Computed values

At the r2SCAN+rVV10 level, the reaction Ti-O + H2O → Ti-OH + H-O of one molecule with one Ti-O bond in amorphous SrTiO3 (at one 1.87 Å bond picked as typical, with the attacked Ti bonded to 4 O, and the leaving O to 2 Ti and 2 Sr at angles of 89°, 91° and 136° to the bond) (remark: barely checked against measurements; a learned potential made the glass; other bonds change too; probably about 0.2 eV too low, to judge by coupled cluster on molecules; the search is unsure in glasses with a metal; leaves out any barrier to the bond's final parting; a higher saddle may lie on the way) shows an ETS (vs. free gas + empty glass) of 0.39 eV.
At the HSE06-D3//r2SCAN+rVV10 level, HCOOH adsorbed on amorphous Al2O3 with 7.2 F per nm² (coverage 0.90 per nm², intact) (remark: not checked against measurements; one small patch, and a learned potential made the glass; the surface is metastable, as it has a lower form) shows an electronic adsorption energy ΔE_ads, exothermic negative of -1.66 eV.
At the r2SCAN level, Ge-doped In2O3 (Ia-3, 6.25% of In sites substituted, 1.9×10²¹ cm⁻³) (periodic array of neutral dopants, site beside 6 O, at the undoped r2SCAN lattice, site symmetry -3) (remark: not checked against measurements; another form is close in energy, and other methods may prefer it) shows a mean radius R1 of the first coordination shell of Ge of 1.961 angstrom, a displacement Δr of Ge relative to the host lattice site of 0.00 angstrom, an average distance from the original host atom to its nearest neighbors before substitution of 2.183 angstrom, a mean normal strain (εxx + εyy + εzz)/3 on freeing the cell of -0.355 %, a solute lattice expansion coefficient (linear strain per solute number density) of -1.86 Å³ and a computed strain-only band gap change ΔEg on doping of 0.060 eV.
At the DD-RSH-CAM level, the Mn interstitial (Mn_i) in ferroelectric orthorhombic ZrO2 (remark: a lower state may be missing; this method missed its lab check on levels) shows a zero-phonon energy for electron capture at a centre of charge +3 of 3.59 eV, an E_rel (e⁻ capture at q = +3) of 1.61 eV, an average phonon energy for electron capture in charge state +3 of 78 meV, a classical electron capture barrier ΔEb (initial charge +3) of 0.61 eV, a PL peak position for radiative electron capture by the +3 charge state of 1.99 eV and a PL FWHM (300 K, electron capture, initial charge +3) of 0.88 eV.
At the HISS level, an interstitial C atom close to the interface between SiO2 and 4H-SiC(11-20) (6.4 Å into the 4H-SiC from interface 1, bonded to 1 C + 2 Si at charge +2, bonded to 1 C + 3 Si at charge -2, Fermi level at the VBM of 4H-SiC, against graphite) (remark: one site in one model; not checked against measurements) shows a formation energy, charge state +2 of 3.76 eV, a formation energy, charge state +1 of 4.80 eV, a formation energy, charge state 0 of 6.61 eV, a formation energy, charge state -1 of 9.54 eV and a formation energy, charge state -2 of 12.78 eV.
At the r2SCAN+rVV10 level, a free-standing HfO2 slab (parent phase: polar orthorhombic Pca21, orientation: (011), cation layers: 8) (polarized along c, with Cl⁻ and H⁺ adsorbed on the positive and negative surfaces respectively, each at a coverage of 1 per 37 Å²) (remark: not checked against measurements) shows a mean bond length of Cl bound to 1 cation (at the polarization's positive face) of 2.35 Å, a mean Bader charge of Cl bound to 1 cation (at the polarization's positive face) of -0.64 e, a mean M–(μ_2-O) bond distance on the face with positive bound charge of 1.97 angstrom, an average net atomic charge (Bader) of oxygen with 2 cation neighbors at the polarization's positive face of -1.25 e, a mean M–(μ_3-O) bond distance on the face with positive bound charge of 2.09 angstrom and an average net atomic charge (Bader) of oxygen with 3 cation neighbors at the polarization's positive face of -1.28 e.
At the r2SCAN level, Mo (space group Im-3m) (relaxed (112)[-1-11] shear, constant hydrostatic P = 4 GPa, stress and strain measured from the pressurized state) shows an enthalpy change on shearing to 19.2% strain at constant pressure of 214.0 meV/atom and an enthalpy change on shearing to 21% strain at constant pressure of 243.2 meV/atom.
At the r2SCAN+rVV10 level, the etch step (*O)3Si(CH3) + HCl(g) → (*O)3SiCl + CH4(g) (HCl replacing CH3) on amorphous SiO2 with 4.1 × 10¹⁴ Si-CH3 groups/cm² (surface Si with pre-reaction bonds to O of 1.61, 1.64 and 1.66 Å and to C of 1.84 Å, of which the 1.84 Å one breaks, lateral cell area 1.45 nm²) (remark: one patch of a glass that a learned potential made; one site of one small amorphous model) shows a highest occupied orbital energy of the initial slab on the absolute vacuum scale of -7.25 eV, a vacuum-aligned LUMO level of the starting slab of -1.11 eV and an outward dipole moment of the cell at the TS relative to the unreacted surface of -0.46 e Å.
At the HSE06 level, V_OH defect (one H inside an O vacancy) in a-In-Ga-Zn-O with In:Ga:Zn = 3:1:1 (remark: a learned potential made the glass; not checked against measurements; leaves out levels buried in the valence band; some of its traps are shallow in r2SCAN, and may ionise in a larger cell) shows a standard deviation over sites of the occupied Kohn-Sham defect level, charge -1 of 0.35 eV.
At the rev-vdW-DF2 level, BBB on Ni-terminated δ-Ni2Si(100), axes b < a < c shows a net QTAIM charge on the adsorbate of -0.83 e, a work function change upon adsorption at one adsorbate per 1.05 nm² of 0.12 eV and a harmonic ν_max of the adsorbate of 1134 cm^-1.
According to r2SCAN+rVV10, scandium-doped Hf0.5Zr0.5O2 in the polar Pca2_1 phase, Sc on 6.25% of cation sites with compensating V_O on 1.56% of O sites (ε = -1% (biaxial), (111) film, Hf15Zr15Sc2O63 SQS supercell, uniform P reversal along the tetragonal-mediated path) (remark: this method missed its lab check; real films switch at far lower fields) has an intrinsic coercive field from max. dE/dP along the path, forward switching of 11.7 MV/cm and an intrinsic coercive field from max. dE/dP along the path, backward switching of 10.8 MV/cm.
At the ωB97M-V//ωB97X-D3(BJ) level, the gas-phase dissociative ionization e⁻ + TiCl2(OEt) → TiCl2 + OEt⁺ (rearranged) + 2 e⁻ (remark: not checked against measurements; unsure, as CCSD(T) disagrees) shows a thermochemical threshold at 0 K of 10.69 eV.
At the ωB97M-V//ωB97X-D3(BJ) level, the gas-phase dissociation SiMe(OH)3⁺ → SiMe(OH)2⁺ + OH (remark: not checked against measurements) shows a ΔE of dissociation at 0 K of 2.10 eV.
According to r2SCAN-D4/SMD//B3LYP-D4, Si-O bond breaking by H2PO4⁻(aq) in SiO2 modeled as a SiF3-OSiH3 cluster (3 additional explicit water molecules, 1 M etchant, associative mechanism) (remark: this method missed its lab check; in ωB97M-V/SMD it lies below a neighboring minimum, so is no barrier from that side) has a relative Gibbs energy of TS4 (hydrogen transfer, 25 °C, separated reactants taken as zero) of -10.0 kJ mol⁻¹.
According to HSE06, Re on Ga's site in ZnInGaO4 (space group R3m) has a zero-phonon energy for electron capture at a centre of charge +3 of 1.97 eV, an E_rel (e⁻ capture at q = +3) of 0.92 eV, an average phonon energy for electron capture in charge state +3 of 88 meV, a Huang–Rhys factor S (lower bound, electron capture, q = +3) of 10.5, a classical electron capture barrier ΔEb (initial charge +3) of 0.30 eV and a PL peak position for radiative electron capture by the +3 charge state of 1.04 eV.
According to transition-state theory on optB88-vdW//r2SCAN+rVV10 (no better than guessing on published processes), the initial uptake of PH3 with no inhibitor on Si(110), with one H on each top Si atom versus amorphous SiO2 with 4.1 OH per nm² (precursor at 10 Pa) (remark: r2SCAN+rVV10 missed its lab check on sticking probabilities; first steps on ideal surfaces, not a film's selectivity; one patch of a glass that a learned potential made; the limits are for a further step that takes 1 s or no time; the slab has a lower form; this approach missed its lab check on selectivity) has a lower limit of log10 of the uptake rate on H-terminated Si(110) over that on SiO2 (400 °C) of 0.1, a lower limit of log10 of the uptake rate on H-terminated Si(110) over that on SiO2 (500 °C) of 0.2, a lower limit of log10 of the uptake rate on H-terminated Si(110) over that on SiO2 (600 °C) of 0.2, a upper limit of log10 of the uptake rate on H-terminated Si(110) over that on SiO2 (400 °C) of 5.7, a upper limit of log10 of the uptake rate on H-terminated Si(110) over that on SiO2 (500 °C) of 5.2 and a upper limit of log10 of the uptake rate on H-terminated Si(110) over that on SiO2 (600 °C) of 4.7.
According to ωB97M-V//PBE0-D3(BJ), gaseous Rh(allyl)(chd) (chd: 1,3-cyclohexadiene) has a ground-spin-state multiplicity of 1.
According to ωB97X-D3(BJ), gaseous GeMeF3⁻ (doublet, anion of: trifluoro(methyl)germane) has a lowest Hirshfeld spin population among the fluorine atoms of 0.03 and a maximum Hirshfeld atomic spin population for F of 0.12.
At the optB88-vdW//rev-vdW-DF2 level, an adlayer of SiH3 on Ru(10-15) (1.35 nm² cell) (remark: at best metastable in rev-vdW-DF2) shows an integral formation energy per adsorbate at 0.7 nm⁻², SiH4(g)/H2(g) references of -2.26 eV, an integral formation energy per adsorbate at 5.2 nm⁻², SiH4(g)/H2(g) references of -2.11 eV and an integral formation energy per adsorbate at 5.9 nm⁻², SiH4(g)/H2(g) references of -2.06 eV.
According to r2SCAN+rVV10//rev-vdW-DF2, Cu(hfac)2 adsorbed on Al-terminated θ-CuAl2(001) precovered with 3.8 C2H5 per nm² (1.83 nm² cell, hfac: hexafluoroacetylacetonate) (remark: the same calculation in rev-vdW-DF2 missed its lab check on clean surfaces; the surface itself rearranges) has an adsorbate binding energy (negative = attractive) of -5.02 eV.
According to r2SCAN+rVV10, iPrOH adsorbed on bare cubic TaN(100), distorted (adsorbed as the whole molecule, 0.65 per square nanometre) (remark: the thin slab distorts; the surface is metastable, as it has a lower form) has an E_def,surf of 0.09 eV, an adsorbate preparation energy of 0.09 eV, an interaction energy of adsorbate and substrate frozen in their adsorbed geometries of -1.54 eV and a nonlocal dispersion contribution to the adsorption energy of -0.36 eV.
At the r2SCAN-D4//PBE0-D3(BJ) level, the gas-phase reaction YCl3(NMe3) → YCl3 + NMe3 (remark: not checked against measurements) shows a bond dissociation enthalpy, ΔH_298 of 161.9 kJ mol⁻¹.
At the r2SCAN+rVV10 level, zincblende Al0.67Sc0.33N with 4.17% Lu cation substitution (cell and ions relaxed to zero stress, single Al30Sc16Lu2N48 SQS cell) (remark: not checked against measurements) shows an energy relative to the wurtzite-type (B4) structure of 121.1 meV per formula unit.
At the HSE06 on r2SCAN+rVV10 geometries level, lutetium-doped HfO2 in the polar Pca2_1 phase, Lu on 6.25% of cation sites with compensating V_O on 1.56% of O sites ((001) film, in-plane biaxial strain 0%, a single quasi-random Hf30Lu2O63 configuration) (remark: not checked against measurements) shows a computed electronic band gap (counting any defect levels) of 4.96 eV.